Simulation summary

| formula | case | theory | remark | energy of a shear domain wall (Frenkel-Kontorova model) [eV/nm] | energy of a tensile domain wall (Frenkel-Kontorova model) [eV/nm] | width of a tensile domain wall (Frenkel-Kontorova model) [nm] |
|---|---|---|---|---|---|---|
| MoSSe bilayer on the AbA BcB-to-AbA CaC sliding path, upper layer S-Mo-Se and lower layer Se-Mo-S (bottom to top) | under -2% biaxial strain, stacking listed bottom to top, anions in uppercase | r2SCAN+rVV10 | not checked against measurements | 0.964 | 1.553 | 6.88 |
| a parallel bilayer of WSi2N4 sliding from AbBcBbA BcCaCcB to AbBcBbA CaAbAaC stacking | under a vertical pressure of 4 GPa, sites lettered from the bottom, anions in capitals | optB86b-vdW | not checked against measurements | 2.320 | 3.868 | 8.35 |